Within r2SCAN+SOC, KFeF6 (space group R-3) (on the lattice of KOsF6) is found to have a largest local magnetic moment (spin contribution) of 2.525 μB and a maximum magnitude of the site-projected orbital moment of 0.002 μB. Within r²SCAN, Cu₂CdSiSe₂Te₂ (space group C2, #5) (-2% [001] uniaxial strain) is found to have a hole conductivity effective mass (directional harmonic mean) of 0.239 m_e, a strain energy Es of 1.407 meV/atom and an applied uniaxial stress (σ > 0 for tension) of -0.841 GPa. HfSi₃O₈ (space group P2/m, #10) was studied in HSE06@PBE, where its computed direct gap Eg,dir equals 3.742 eV. Within LDA, CaRh₃Ge₂ (space group P6/mmm, #191) (remark: doubtful: the k-mesh, or the interpolation on it, may be too coarse) is found to have a density of states within about 0.2 eV of the Fermi energy of 0.326 states/eV per atom.